formula, symmetry, functional, computed smallest direct gap [eV]
PAsO4, Pnma, rev-vdW-DF2, 4.743